First-principles data

Within DFT-r2SCAN, the (0001) surface of U2Os3Si (space group P63/mmc) is found to have a work function φ of 3.20 eV. CuV (space group P4/mmm, #123) was studied in DFT-r2SCAN, where its density equals 7.50 g/cm³, its cohesive energy equals 4.25 eV atom⁻¹ and its density of states at the Fermi level equals 0.728 per eV per atom. Mn-cordierite (Al<sub>4</sub>Mn<sub>2</sub>O<sub>18</sub>Si<sub>5</sub>) was studied in r2SCAN+U, where its density equals 2.67 g/cm³ and its decomposition energy (negative if stable) equals 11 meV per atom. Experiment gives Al4Mn2O18Si5 (indialite (beryl type), P6/mcc) a density of 2.706 g/cm³ (298 K, X-ray diffraction). Be<sub>3</sub>Co<sub>4</sub>Ga<sub>2</sub> (space group P4/mmm, #123) was studied in DFT-r2SCAN, where its density equals 7.20 g/cm³, its decomposition energy (negative if stable) equals 60 meV per atom, its cohesive energy equals 4.14 eV atom⁻¹ and its density of states at the Fermi level equals 0.55 per eV per atom. Within DFT-r2SCAN, GeMo<sub>9</sub> (space group P4/n, #85) is found to have a density of 10.04 g/cm³, a decomposition energy (negative if stable) of 60 meV per atom, a cohesive energy of 5.46 eV atom⁻¹ and a density of states at the Fermi level of 0.46 per eV per atom. AlCuHg<sub>3</sub>O<sub>5</sub> (space group P1, #1) was studied in r2SCAN+rVV10, where its formation energy from the elements equals -1.19 eV atom⁻¹. Within r2SCAN+rVV10, AsFe<sub>5</sub>N<sub>4</sub> (space group P1, #1) is found to have a net magnetic moment μ of 0.00 Bohr magnetons per atom. O<sub>4</sub>Y<sub>2</sub> (space group C2/m, #12) was studied in r2SCANh, where its computed smallest direct band-gap energy E<sub>g</sub>,dir equals 5.60 eV, its computed band gap with SOC equals 5.40 eV, its density equals 5.23 g/cm³ and its decomposition energy (negative if stable) equals 7 meV per atom. Within DFT-r2SCAN, LaN<sub>3</sub>W<sub>2</sub> (space group C2/m, #12) is found to have a net magnetic moment μ of 0.00 Bohr magnetons per atom. Li2Cr2B4O9(OH)3 (space group P1) was studied in r2SCANh, where its average volume per atom equals 7.2 Å3/atom. Within DFT-HSE06, LuO<sub>8</sub>RbS<sub>2</sub> (space group P2/c, #13) is found to have a computed band gap of 7.97 eV. LaNi2Rh5B2 (space group Cmmm) was studied in DFT-PBEsol, where its B<sub>0</sub> equals 213 GPa.